[B3LYP-D4/C-PCM] second transition state in the aqueous cleavage of the Si-O bond of Si(CH3)3-OSiH3 (a cluster model of a low-k organosilicate) by NH2OH (by its O), 3 further explicit waters, etchant at 1 mol/L, associative path; at this point: Si-O breaks: length of the Si–O bond to the leaving group = 2.620 Å, absolute value of the imaginary frequency = 75 1/cm
[B3LYP-D4/C-PCM] second transition state in the aqueous cleavage of the Si-O bond of Si(OSi(OH)3)2(OH)-OSi(OH)3 (a cluster model of SiO2) by HF2⁻, 3 further explicit waters, etchant at 1 mol/L, associative path; at this point: Si-O breaks and H transfer: length of the Si–O bond to the leaving group = 1.915 Å, absolute value of the imaginary frequency = 628 1/cm
[B3LYP-D4/C-PCM] TS3 for Si–O cleavage by H₂SO₄ in the SiO₂ cluster model Si(OH)₃-OSi(OH)₃ in aqueous solution, 3 further explicit waters, etchant at 1 mol/L, its parts already together, associative path; at this point: Si-O breaks: length of the Si–O bond to the leaving group = 2.241 Å, absolute value of the imaginary frequency = 86 1/cm
[B3LYP-D4/C-PCM] fifth transition state in the aqueous cleavage of the Si-O bond of SiF3-OSiH3 (a cluster model of SiO2) by H2PO4⁻, 3 further explicit waters, etchant at 1 mol/L, associative path; at this point: Si-O breaks: length of the Si–O bond to the leaving group = 2.987 Å, absolute value of the imaginary frequency = 58 1/cm
[B3LYP-D4/C-PCM] third transition state in the aqueous cleavage of the Si-O bond of Si(OH)3-OZr(OH)3 (a cluster model of a silicate of Zr) by OH⁻, 3 further explicit waters, etchant at 1 mol/L, associative path; at this point: Si-O breaks: length of the Si–O bond to the leaving group = 2.285 Å, absolute value of the imaginary frequency = 181 1/cm
[B3LYP-D4/C-PCM] intermediate in the aqueous cleavage of the Si-O bond of Si(OH)3-OH by NH2O⁻, 3 further explicit waters, etchant at 1 mol/L, associative path; at this point: adduct: length of the Si–O bond to the leaving group = 1.743 Å
[B3LYP-D4/C-PCM] second intermediate in the aqueous cleavage of the Si-O bond of SiF3-OB(OH)3⁻ (a cluster model of borosilicate glass) by H3PO4, 3 further explicit waters, etchant at 1 mol/L, associative path; at this point: adduct: length of the Si–O bond to the leaving group = 1.815 Å
[B3LYP-D4/C-PCM] second transition state in the aqueous cleavage of the Si-O bond of SiF3-OSi(CH3)3 (a cluster model of a silylated oxide or low-k film) by acid hydrolysis with H3O⁺, 3 further explicit waters, etchant at 1 mol/L, associative path; at this point: H transfer: length of the Si–O bond to the leaving group = 1.646 Å, absolute value of the imaginary frequency = 63 1/cm